formula & system & functional & remark & result \\
\hline
V-substituted 4H-SiC (P63mc, 2.78% of Si atoms replaced, dopant density 1.3×10²¹ cm⁻³) & periodic neutral impurity centers of C$_{1h}$ symmetry, pseudo-cubic site with a first shell of 4 C, pristine r2SCAN lattice vectors, non-SOC calculation & r2SCAN & not checked against measurements; another form is close in energy, and other methods may prefer it & calculated centre of gravity of the lowest majority-spin impurity band in the gap above the valence-band edge 1.17 eV; calculated lower edge of the lowest majority-spin in-gap impurity band relative to the VBM 1.08 eV; calculated upper band edge of the lowest majority-channel dopant band within the bandgap, referenced to the VBM 1.29 eV; electron filling of the lowest-lying majority-spin impurity band within the bandgap 100 %; V weight of the lowest majority-spin impurity band in the band gap 82 %; weight on atoms neighboring V of the lowest majority-spin impurity band in the band gap 4 % \\
2H-phase MoSe$_{2}$ (P63/mmc) with 4.17% Mn-for-Mo substitution (dopant concentration 6.7×10²⁰ cm⁻³) & layered bulk, q = 0 dopants in a periodic supercell, cell fixed at the host r2SCAN+rVV10 lattice, dopant site mm2, spin-orbit coupling not included & r2SCAN on r2SCAN+rVV10 geometries & not checked against measurements; another form is close in energy, and other methods may prefer it; the valence band edge is ill-defined & calculated centre of gravity of the lowest majority-spin impurity band in the gap above the valence-band edge 0.20 eV; calculated lower edge of the lowest majority-spin in-gap impurity band relative to the VBM 0.13 eV; calculated upper band edge of the lowest majority-channel dopant band within the bandgap, referenced to the VBM 0.23 eV; electron filling of the lowest-lying majority-spin impurity band within the bandgap 100 %; Mn weight of the lowest majority-spin impurity band in the band gap 10 %; weight on atoms neighboring Mn of the lowest majority-spin impurity band in the band gap 13 % \\